We ran r2SCAN+rVV10 on a surface Si atom (bonded to H and 3 O; 1.5 Å below the adsorbate-free surface's top heavy atom) beside reacted SiH4 (split into SiH3 (on O) and H (on Si)) on dried amorphous SiO2 surface with strained, exposed Si and a free OH density of 1.4 nm⁻² (adsorbed at a surface density of 0.69 × 10¹⁴ per cm²) (remark: one small patch, and a learned potential made the glass; the surface is metastable, as it has a lower form; other products may be lower) and found that its Si-H bond distance is 1.46 angstrom, its smallest bond length d(Si–O) is 1.64 angstrom and its distance from Si to its farthest bonded O neighbor is 1.68 angstrom. We ran rev-vdW-DF2 on single Sn atom on freestanding pristine monolayer 1H-TaS2 (activated state for permeation through the membrane) and found that its perpendicular distance from the mid-plane of the sheet is 1.17 angstrom, its electrons lost by Sn according to Bader charge analysis is 0.86 e, its Hirshfeld atomic spin moment, Sn is 0.00 μ_B, its net spin moment is 0 μ_B, its shortest Sn-S distance is 2.35 angstrom and its shortest Sn-Ta distance is 2.69 angstrom. We ran GGA-PBEsol on wurtzite-type GaN containing Ti at 12.5% of cation sites and charge-balancing cation vacancies at 4.17% of cation sites (zero external stress, single Ga40Ti6N48 SQS cell, lowest-lying free (unconstrained) switching path found, 48-f.u. cell) (remark: not checked against measurements) and found that its barrier height for polarization switching is 100.2 meV per formula unit. When lithium niobate (No. 161) (LiNbO3-type crystal, [2-1-10] tensile test, cell otherwise free to relax) is calculated with RPBE, the true stress in tension at 1% strain is 1.20 GPa, the true stress in tension at 2.5% strain is 2.77 GPa, the true stress in tension at 3.8% strain is 3.97 GPa, the true stress in tension at 4.4% strain is 4.45 GPa, the true stress in tension at 5% strain is 4.79 GPa and the true stress in tension at 5.5% strain is 4.90 GPa.